Computed values

Calculations on AgNiLa3 (C2/m, No. 12) with DFT (r2SCAN) yield a magnetic moment per atom of 0.17 μ_B/atom.
With r²SCAN+rVV10, we obtain for IrRb2Cl6 (Fm-3m, No. 225) a magnetic moment per atom of 0.11 μ_B/atom.
Calculations on RuGd3 (Pnma, No. 62) with DFT (r2SCAN) yield a magnetic moment per atom of 5.67 μ_B/atom.
Calculations on Gd5Po2O10Cl3 (C2/m) with DFT (r2SCAN) yield a magnetic moment per atom of 0.00 μ_B/atom.
With r²SCAN+U, we obtain for YFe2O4 (C2/m) a magnetic moment per atom of 0.00 μ_B/atom.
With r²SCAN+U, we obtain for CaCuGeO4·H2O (P21/c) a magnetic moment per atom of 0.00 μ_B/atom.
With DFT (r2SCAN), we obtain for TcSr2O3N (Cmcm, No. 63) a magnetic moment per atom of 0.00 μ_B/atom.
Calculations on PtNi2Co (I4/mmm, No. 139) with DFT (r2SCAN) yield a magnetic moment per atom of 0.97 μ_B/atom.